r²SCAN+rVV10 run on H2O2 adsorbed on bare Ni(111), coverage 1.20 per nm², intact (remark: at best metastable, as a reacted form is lower in r2SCAN+rVV10) finished: shortest bond from adsorbate O to surface Ni = 2.06 Å, largest adsorption-induced change in O-H bond length = 0.020 Å, largest O-O bond length change, adsorbed minus free molecule = 0.017 Å
r²SCAN+rVV10 run on OH on unpassivated NiO(100), coverage 0.73 per nm², intact (remark: the gap nearly closes, so it's sensitive to the cell and method; no Hubbard U) finished: shortest bond from adsorbate O to surface Ni = 1.82 Å, largest adsorption-induced change in O-H bond length = -0.007 Å